Calculated properties

crystal; case; functional; remark; result
the reaction MoCp(CO)2(NO)* → MoCp(CO)(NO)* + CO* on Mo(110) precovered with 1.7 (Cp) per nm²; 1.75 nm² cell; rev-vdW-DF2; "this method missed its lab check on clean surfaces' barriers; an adsorbed state may be short-lived; it may split as it lands"; energy barrier for the surface reaction from the adsorbed initial state 0.49 eV
elementary step cyclo[C(CH₃)CH₂CH₂CH₂CH₂]* → cyclo[C(CH₃)CH₂CH₂CH₂CH]* + H* on the Ir(211) surface; -; rev-vdW-DF2; this method missed its lab check; energy barrier for the surface reaction from the adsorbed initial state 0.04 eV
the reaction cyclo[C(CH2CH2)CHCHCHCH]* → cyclo[C(CHCH2)CHCHCHCH]* + H* on Ru(10-11); -; RPBE//rev-vdW-DF2; -; energy barrier for the surface reaction from the adsorbed initial state 0.27 eV
the reaction HF* → F* + H* on W(110); -; rev-vdW-DF2; this method missed its lab check; "energy barrier for the surface reaction from the adsorbed initial state 0.08 eV; apparent activation energy relative to the gas-phase reactant -0.23 eV"
the reaction CH2C(CH)O* → CHCO* + CH2* on Cu(111); -; r2SCAN+rVV10//rev-vdW-DF2; the same calculation in rev-vdW-DF2 missed its lab check; energy barrier for the surface reaction from the adsorbed initial state 1.09 eV
reaction Rh(acac)* → Rh(CH3C(O)CHC(CH2)O)* + H* on Rh(211); acac: acetylacetonate; RPBE//rev-vdW-DF2; -; energy barrier for the surface reaction from the adsorbed initial state 0.55 eV
the reaction Ti(C2H5)I3* → TiI3* + C2H5* on Al-terminated γ-TiAl(110); -; RPBE//rev-vdW-DF2; may include the slab's own magnetism; energy barrier for the surface reaction from the adsorbed initial state 0.36 eV
the reaction NH3* → NH2* + H* on Mo/N-terminated β-Mo2N(001); -; r2SCAN+rVV10//rev-vdW-DF2; "the same calculation in rev-vdW-DF2 missed its lab check; the program warned about an electronic state"; energy barrier for the surface reaction from the adsorbed initial state 1.17 eV